PbSi3C3Sn [Pm, No. 6] by r2SCAN → average distance from Pb to its 4 nearest neighbors 2.938 Å
SnPbSi4Ge6 [P1] by PBEsol → average distance from Pb to its 4 nearest neighbors 2.664 Å